Calculated properties

We ran r2SCAN with spin–orbit coupling on Lu$_3$B$_5$O$_{12}$ in Pmna and found that its energy separation of the spin-split valence bands is 0.00 meV, its linear spin-splitting coefficient for holes is 0.00 eV Å, its energy separation of the spin-split conduction bands is 0.00 meV and its CB spin-splitting coefficient α is 0.00 eV Å.